When C17H22B10 (P-1, #2) (P = 1.5 GPa) is calculated with AK13 (remark: doubtful), the electron effective mass m* is 6.07 m₀.
When alpha-quartz GeO2 (under uniaxial strain of -3% in the [0001] direction, other dimensions fixed) is calculated with r2SCAN meta-GGA, the electron effective mass m* is 0.40 m₀.
We ran HSE06+D3(BJ) on C1 F4 (C2/c, #15) and found that its electron effective mass m* is 0.70 m₀.
We ran DFT (PBEsol) on Nb1 O8 P2 Rb1 (C2/m, #12) (remark: doubtful) and found that its electron effective mass m* is 1.17 m₀.
When Al1 Na2 Sc1 Te4 (P2/m, #10) is calculated with mBEEF, the electron effective mass m* is 0.36 m₀.
When Cd1 O2 Sn1 (P21/m, #11) is calculated with DFT (PBEsol), the electron effective mass m* is 0.41 m₀.
We ran MS2 on Sr2HFBr2 (P-4m2) and found that its electron effective mass m* is 0.50 m₀.
When Ca5 Sr1 Te6 (C2/m, #12) is calculated with mBJ (remark: doubtful), the electron effective mass m* is 0.42 m₀.
We ran DFT (PBEsol) on Ca1 Cd1 H1 P1 (P63mc, #186) and found that its electron effective mass m* is 0.44 m₀.
We ran r2SCAN meta-GGA on Cd1 Hg1 S1 Se1 (Ima2, #46) (remark: doubtful: the gap is so narrow that the bands may be inverted) and found that its electron effective mass m* is 0.04 m₀.
When cubic NaNbO3 is calculated with v2-sregTM (remark: doubtful), the electron effective mass m* is 0.41 m₀.
When C8H8BrNO2 (P21, #4) (+2.25% shear, axes [100] and [010]) is calculated with rVV10 (remark: doubtful: the cell isn't fully relaxed), the electron effective mass m* is 4.30 m₀.
We ran rev-vdW-DF2 on Ag1 Bi2 Cu1 O2 S2 (P-4m2, #115) and found that its electron effective mass m* is 0.25 m₀.
We ran rev-vdW-DF2 on ZrTeSe4 (C2/m) (+3% biaxial strain in the (100) plane) (remark: doubtful: the gap is so narrow that the bands may be inverted) and found that its electron effective mass m* is 0.10 m₀.
We ran vdW-DF-C09 on alpha-SnSe (Pnma, #62) and found that its electron effective mass m* is 0.20 m₀.
We ran DFT-LDA on Sr2Ca2Sb2Se (I4/mmm) and found that its electron effective mass m* is 0.28 m₀.
When Ag1 Bi1 Cu1 K4 Sb1 (Cm, #8) (under uniaxial strain of +0.5% in the [001] direction) is calculated with EV93, the electron effective mass m* is 0.36 m₀.
We ran DFT-LDA on Mg2Pb5S5Se2 (Cm) and found that its electron effective mass m* is 0.23 m₀.
When Ca1 Cl6 Li2 Pb1 (R3, #146) (under uniaxial strain of +1.5% in the [0001] direction) is calculated with HSE06 hybrid DFT, the electron effective mass m* is 1.08 m₀.
When O8 P2 Sr1 Zr1 (P-3m1, #164) is calculated with DFT (PBEsol), the electron effective mass m* is 0.74 m₀.
When Fr2 H6 Sn1 (P-3m1, #164) is calculated with DFT (PBEsol), the electron effective mass m* is 0.30 m₀.
When Al1 Ir1 Li1 Ta1 (F-43m, #216) is calculated with DFT (PBEsol), the electron effective mass m* is 0.32 m₀.
When In2 O6 Sr3 (I4/mmm, #139) (+1.5% (001) biaxial strain) is calculated with r2SCAN meta-GGA, the electron effective mass m* is 0.32 m₀.
We ran r2SCAN meta-GGA on Ca1 Mg1 Mo2 N6 (P1, #1) (+2% (010) biaxial strain) and found that its electron effective mass m* is 0.84 m₀.
We ran SCAN+rVV10 on Bi1 Ga1 O6 Se1 (P312, #149) and found that its electron effective mass m* is 0.75 m₀.
When CuCNS (P63mc) (-4.5% uniaxial strain along [11-20]) is calculated with r2SCAN meta-GGA, the electron effective mass m* is 0.75 m₀.
When Ga5C3N (P63mc) is calculated with r2SCAN meta-GGA (remark: doubtful), the electron effective mass m* is 0.15 m₀.
We ran DFT (PBEsol) on Al6 As3 Ga1 Sb4 (R3m, #160) (remark: doubtful: the gap is so narrow that the bands may be inverted) and found that its electron effective mass m* is 0.07 m₀.
We ran r2SCAN meta-GGA on Al6Si5 (R-3c) (+2% uniaxial strain along [0001], other dimensions held) and found that its electron effective mass m* is 0.24 m₀.
When MgHgZnTe3 (Imm2) (+5.4% shear strain between [010] and [001]) is calculated with MS-B86bl, the electron effective mass m* is 0.08 m₀.
We ran GFN1-xTB (tight binding) on Mo1 S8 W3 (Imm2, #44) (under uniaxial strain of -1.5% in the [100] direction, other dimensions fixed) and found that its electron effective mass m* is 0.84 m₀.
When LaMnSbO6 (P312) (at 9 GPa) is calculated with PBEsol+U, the electron effective mass m* is 1.72 m₀.